DFT results

interstitial Si in the subsurface of Al-terminated Al3Ta(110), Si coverage of 1.4 atoms/nm², most favorable site 2.15 to 5 Å beneath the surface / rev-vdW-DF2 (remark: metastable, as a structure with a displaced host atom lies over 1 eV lower) / vibrational frequency of Si in the fixed host (lowest of three modes): 339 cm⁻¹ / vibrational frequency of Si in the fixed host (middle of three modes): 360 cm⁻¹ / vibrational frequency of Si in the fixed host (highest of three modes): 391 cm⁻¹
silicon atom adsorbed on the (111) surface of rhodium, Si at its most stable site, 1.8 atoms/nm² / rev-vdW-DF2 / vibrational frequency of Si in the fixed host (lowest of three modes): 205 cm⁻¹ / vibrational frequency of Si in the fixed host (middle of three modes): 209 cm⁻¹ / vibrational frequency of Si in the fixed host (highest of three modes): 333 cm⁻¹